DFT results

amorphous Se73Si27 / r²SCAN+rVV10 (remark: a learned potential made the glass; its conductivities tend to be high) / amorphous limit of thermal conductivity (Cahill–Pohl) at room temperature 0.23 W m⁻¹ K⁻¹ / κ_min (Cahill-Pohl, high-T limit) 0.23 W m⁻¹ K⁻¹ / vL 2.03 km/s / shear-wave velocity VS 1.09 km/s
amorphous Ge25Sb9Se61Te5 / r²SCAN+rVV10 (remark: a learned potential made the glass; its conductivities tend to be high) / amorphous limit of thermal conductivity (Cahill–Pohl) at room temperature 0.26 W m⁻¹ K⁻¹ / κ_min (Cahill-Pohl, high-T limit) 0.26 W m⁻¹ K⁻¹ / vL 2.21 km/s / shear-wave velocity VS 1.21 km/s
amorphous N52Si48 at 2.686 g/cm³ / r²SCAN+rVV10 (remark: a learned potential made the glass) / amorphous limit of thermal conductivity (Cahill–Pohl) at room temperature 1.5 W m⁻¹ K⁻¹ / κ_min (Cahill-Pohl, high-T limit) 2.1 W m⁻¹ K⁻¹ / vL 9.46 km/s / shear-wave velocity VS 5.63 km/s
amorphous Si43N27C21H9 at 2.429 g/cm³ / r²SCAN+rVV10 (remark: a learned potential made the glass) / amorphous limit of thermal conductivity (Cahill–Pohl) at room temperature 1.5 W m⁻¹ K⁻¹ / κ_min (Cahill-Pohl, high-T limit) 2.1 W m⁻¹ K⁻¹ / vL 9.20 km/s / shear-wave velocity VS 5.69 km/s
amorphous Zr0.63Si0.29Hf0.08O2 / r²SCAN+rVV10 (remark: a learned potential made the glass) / amorphous limit of thermal conductivity (Cahill–Pohl) at room temperature 1.1 W m⁻¹ K⁻¹ / κ_min (Cahill-Pohl, high-T limit) 1.2 W m⁻¹ K⁻¹ / vL 5.75 km/s / shear-wave velocity VS 3.10 km/s
amorphous Hf83Al17 oxynitride with 5% N / r²SCAN+rVV10 (remark: a learned potential made the glass) / amorphous limit of thermal conductivity (Cahill–Pohl) at room temperature 0.98 W m⁻¹ K⁻¹ / κ_min (Cahill-Pohl, high-T limit) 1.1 W m⁻¹ K⁻¹ / vL 5.11 km/s / shear-wave velocity VS 2.66 km/s
amorphous Hf0.78Y0.15Zr0.07O1.925 / r²SCAN+rVV10 (remark: a learned potential made the glass) / amorphous limit of thermal conductivity (Cahill–Pohl) at room temperature 0.89 W m⁻¹ K⁻¹ / κ_min (Cahill-Pohl, high-T limit) 0.98 W m⁻¹ K⁻¹ / vL 4.74 km/s / shear-wave velocity VS 2.47 km/s
amorphous Zr67Ti25Ta8 oxide / r²SCAN+rVV10 (remark: a learned potential made the glass) / amorphous limit of thermal conductivity (Cahill–Pohl) at room temperature 1.1 W m⁻¹ K⁻¹ / κ_min (Cahill-Pohl, high-T limit) 1.3 W m⁻¹ K⁻¹ / vL 5.95 km/s / shear-wave velocity VS 3.04 km/s
amorphous As9Ge23Se68 / r²SCAN+rVV10 (remark: a learned potential made the glass; its conductivities tend to be high) / amorphous limit of thermal conductivity (Cahill–Pohl) at room temperature 0.25 W m⁻¹ K⁻¹ / κ_min (Cahill-Pohl, high-T limit) 0.25 W m⁻¹ K⁻¹ / vL 2.13 km/s / shear-wave velocity VS 1.15 km/s
amorphous In0.38Zn0.34Hf0.28O1.47 / r²SCAN+rVV10 (remark: a learned potential made the glass) / amorphous limit of thermal conductivity (Cahill–Pohl) at room temperature 0.87 W m⁻¹ K⁻¹ / κ_min (Cahill-Pohl, high-T limit) 0.96 W m⁻¹ K⁻¹ / vL 4.70 km/s / shear-wave velocity VS 2.36 km/s
amorphous Si0.5Mg0.27Al0.23O1.615 / r²SCAN+rVV10 (remark: a learned potential made the glass) / amorphous limit of thermal conductivity (Cahill–Pohl) at room temperature 1.2 W m⁻¹ K⁻¹ / κ_min (Cahill-Pohl, high-T limit) 1.4 W m⁻¹ K⁻¹ / vL 6.57 km/s / shear-wave velocity VS 3.70 km/s
amorphous Sb42Te58 / r²SCAN+rVV10 (remark: a learned potential made the glass; its conductivities tend to be high) / amorphous limit of thermal conductivity (Cahill–Pohl) at room temperature 0.23 W m⁻¹ K⁻¹ / κ_min (Cahill-Pohl, high-T limit) 0.23 W m⁻¹ K⁻¹ / vL 2.17 km/s / shear-wave velocity VS 1.15 km/s
amorphous Ge23Se33Te44 / r²SCAN+rVV10 (remark: a learned potential made the glass; its conductivities tend to be high) / amorphous limit of thermal conductivity (Cahill–Pohl) at room temperature 0.24 W m⁻¹ K⁻¹ / κ_min (Cahill-Pohl, high-T limit) 0.24 W m⁻¹ K⁻¹ / vL 2.16 km/s / shear-wave velocity VS 1.19 km/s
amorphous AlCaOxNy (Al:Ca = 80:20, O:N = 59:41) / r²SCAN+rVV10 (remark: a learned potential made the glass) / amorphous limit of thermal conductivity (Cahill–Pohl) at room temperature 1.4 W m⁻¹ K⁻¹ / κ_min (Cahill-Pohl, high-T limit) 1.8 W m⁻¹ K⁻¹ / vL 8.01 km/s / shear-wave velocity VS 4.47 km/s
amorphous Ga17Se55Te28 / r²SCAN+rVV10 (remark: a learned potential made the glass; its conductivities tend to be high) / amorphous limit of thermal conductivity (Cahill–Pohl) at room temperature 0.27 W m⁻¹ K⁻¹ / κ_min (Cahill-Pohl, high-T limit) 0.27 W m⁻¹ K⁻¹ / vL 2.30 km/s / shear-wave velocity VS 1.23 km/s
amorphous Si0.89Al0.11O1.945 / r²SCAN+rVV10 (remark: a learned potential made the glass) / amorphous limit of thermal conductivity (Cahill–Pohl) at room temperature 1.1 W m⁻¹ K⁻¹ / κ_min (Cahill-Pohl, high-T limit) 1.2 W m⁻¹ K⁻¹ / vL 5.92 km/s / shear-wave velocity VS 3.60 km/s
amorphous Zn0.67Ge0.28Al0.05O1.305 / r²SCAN+rVV10 (remark: a learned potential made the glass) / amorphous limit of thermal conductivity (Cahill–Pohl) at room temperature 0.96 W m⁻¹ K⁻¹ / κ_min (Cahill-Pohl, high-T limit) 1.1 W m⁻¹ K⁻¹ / vL 5.17 km/s / shear-wave velocity VS 2.63 km/s
amorphous Ge9S20Sb15Te56 / r²SCAN+rVV10 (remark: a learned potential made the glass; its conductivities tend to be high) / amorphous limit of thermal conductivity (Cahill–Pohl) at room temperature 0.25 W m⁻¹ K⁻¹ / κ_min (Cahill-Pohl, high-T limit) 0.25 W m⁻¹ K⁻¹ / vL 2.25 km/s / shear-wave velocity VS 1.22 km/s
amorphous Ge21Se64Sn15 / r²SCAN+rVV10 (remark: a learned potential made the glass; its conductivities tend to be high) / amorphous limit of thermal conductivity (Cahill–Pohl) at room temperature 0.28 W m⁻¹ K⁻¹ / κ_min (Cahill-Pohl, high-T limit) 0.28 W m⁻¹ K⁻¹ / vL 2.37 km/s / shear-wave velocity VS 1.28 km/s
non-crystalline Zn–Ge–In–O (29.3 at.% Zn, 10.9 at.% Ge, 3.5 at.% In and 56.3 at.% O) / r²SCAN+rVV10 (remark: a learned potential made the glass) / amorphous limit of thermal conductivity (Cahill–Pohl) at room temperature 0.88 W m⁻¹ K⁻¹ / κ_min (Cahill-Pohl, high-T limit) 0.98 W m⁻¹ K⁻¹ / vL 4.77 km/s / shear-wave velocity VS 2.40 km/s
amorphous Zr75Ba25 oxynitride with 13% N / r²SCAN+rVV10 (remark: a learned potential made the glass) / amorphous limit of thermal conductivity (Cahill–Pohl) at room temperature 0.84 W m⁻¹ K⁻¹ / κ_min (Cahill-Pohl, high-T limit) 0.92 W m⁻¹ K⁻¹ / vL 4.90 km/s / shear-wave velocity VS 2.59 km/s
amorphous As37Ge24Se39 / r²SCAN+rVV10 (remark: a learned potential made the glass; its conductivities tend to be high) / amorphous limit of thermal conductivity (Cahill–Pohl) at room temperature 0.33 W m⁻¹ K⁻¹ / κ_min (Cahill-Pohl, high-T limit) 0.33 W m⁻¹ K⁻¹ / vL 2.60 km/s / shear-wave velocity VS 1.44 km/s
amorphous Si52Y21Mg17Al10 oxynitride with 20% N / r²SCAN+rVV10 (remark: a learned potential made the glass) / amorphous limit of thermal conductivity (Cahill–Pohl) at room temperature 1.2 W m⁻¹ K⁻¹ / κ_min (Cahill-Pohl, high-T limit) 1.5 W m⁻¹ K⁻¹ / vL 6.71 km/s / shear-wave velocity VS 3.68 km/s
amorphous Hf0.57Sc0.43O1.785 / r²SCAN+rVV10 (remark: a learned potential made the glass) / amorphous limit of thermal conductivity (Cahill–Pohl) at room temperature 1.0 W m⁻¹ K⁻¹ / κ_min (Cahill-Pohl, high-T limit) 1.2 W m⁻¹ K⁻¹ / vL 5.45 km/s / shear-wave velocity VS 2.81 km/s
amorphous Si0.5Al0.25P0.25O2 / r²SCAN+rVV10 (remark: a learned potential made the glass) / amorphous limit of thermal conductivity (Cahill–Pohl) at room temperature 1.0 W m⁻¹ K⁻¹ / κ_min (Cahill-Pohl, high-T limit) 1.2 W m⁻¹ K⁻¹ / vL 5.58 km/s / shear-wave velocity VS 3.41 km/s
amorphous Hf0.53Al0.27Si0.2O1.865 / r²SCAN+rVV10 (remark: a learned potential made the glass) / amorphous limit of thermal conductivity (Cahill–Pohl) at room temperature 0.97 W m⁻¹ K⁻¹ / κ_min (Cahill-Pohl, high-T limit) 1.1 W m⁻¹ K⁻¹ / vL 5.01 km/s / shear-wave velocity VS 2.68 km/s
amorphous Si0.72Ca0.28O1.72 / r²SCAN+rVV10 (remark: a learned potential made the glass) / amorphous limit of thermal conductivity (Cahill–Pohl) at room temperature 1.0 W m⁻¹ K⁻¹ / κ_min (Cahill-Pohl, high-T limit) 1.2 W m⁻¹ K⁻¹ / vL 5.63 km/s / shear-wave velocity VS 3.18 km/s
amorphous As41Se59 / r²SCAN+rVV10 (remark: a learned potential made the glass; its conductivities tend to be high) / amorphous limit of thermal conductivity (Cahill–Pohl) at room temperature 0.26 W m⁻¹ K⁻¹ / κ_min (Cahill-Pohl, high-T limit) 0.27 W m⁻¹ K⁻¹ / vL 2.17 km/s / shear-wave velocity VS 1.15 km/s
amorphous Sn0.72W0.18Si0.1O2.18 / r²SCAN+rVV10 (remark: a learned potential made the glass) / amorphous limit of thermal conductivity (Cahill–Pohl) at room temperature 0.84 W m⁻¹ K⁻¹ / κ_min (Cahill-Pohl, high-T limit) 0.91 W m⁻¹ K⁻¹ / vL 4.50 km/s / shear-wave velocity VS 2.41 km/s
amorphous Ge10S20Sb28Se42 / r²SCAN+rVV10 (remark: a learned potential made the glass; its conductivities tend to be high) / amorphous limit of thermal conductivity (Cahill–Pohl) at room temperature 0.27 W m⁻¹ K⁻¹ / κ_min (Cahill-Pohl, high-T limit) 0.27 W m⁻¹ K⁻¹ / vL 2.27 km/s / shear-wave velocity VS 1.22 km/s
amorphous Al0.64Y0.36O1.5 / r²SCAN+rVV10 (remark: a learned potential made the glass) / amorphous limit of thermal conductivity (Cahill–Pohl) at room temperature 1.2 W m⁻¹ K⁻¹ / κ_min (Cahill-Pohl, high-T limit) 1.4 W m⁻¹ K⁻¹ / vL 6.49 km/s / shear-wave velocity VS 3.43 km/s
amorphous Pb0.19Al0.15La0.15Te0.51O1.66 / r²SCAN+rVV10 (remark: a learned potential made the glass) / amorphous limit of thermal conductivity (Cahill–Pohl) at room temperature 0.55 W m⁻¹ K⁻¹ / κ_min (Cahill-Pohl, high-T limit) 0.57 W m⁻¹ K⁻¹ / vL 3.16 km/s / shear-wave velocity VS 1.74 km/s